1. Ga2S3 (space group Cm): DFT-PBEsol minimum nearest-neighbour distance 2.188 angstrom
2. Ca₂La₃Ir₂ (space group C2/m): DFT-r2SCAN minimum nearest-neighbour distance 2.889 angstrom
3. In3Ga2As4Sb (space group Cm): DFT-HSE06 minimum nearest-neighbour distance 2.464 angstrom
4. AgPbAsS₃ (space group P2₁/c): DFT-HSE06 minimum nearest-neighbour distance 2.249 angstrom
5. Ag₂In₂GeO₆ (space group C2/m): DFT-HSE06 minimum nearest-neighbour distance 1.862 angstrom
6. Sc₄BBrCl₄ (space group C2/m): DFT-r2SCAN minimum nearest-neighbour distance 2.281 angstrom
7. CdHgZnSe₃ (space group Cm): DFT-HSE06 minimum nearest-neighbour distance 2.466 angstrom
8. Tl₃SeF (space group P2₁/m): DFT-r2SCAN minimum nearest-neighbour distance 2.403 angstrom
9. CsVSe₂ (space group C2/c): DFT-r2SCAN minimum nearest-neighbour distance 2.396 angstrom
10. SrAg₃Ga₂ (space group C2/m): DFT-r2SCAN minimum nearest-neighbour distance 2.467 angstrom
11. Pt₂Pd₄In (space group C2/m): DFT-r2SCAN minimum nearest-neighbour distance 2.758 angstrom
12. SrIrCuO₅ (space group C2/c): DFT-r2SCAN minimum nearest-neighbour distance 1.859 angstrom